Li2O (Fm-3m), Cd substituting for Li, 3.85% Cd; hybrid DFT (HSE06); net spin magnetisation per cell 1 Bohr magnetons; largest single-site spin moment (m_max) 0.147 Bohr magnetons